GW (G0W0 from PBE) run on NaLiCl₂ (P4/mmm), ε_biax = -1.5% in the (001) plane finished: computed E_gap = 8.31 eV
PBE+D3(BJ) run on In₃GaSe₃S (P3m1) finished: cell volume per atom = 27.3 Å3/atom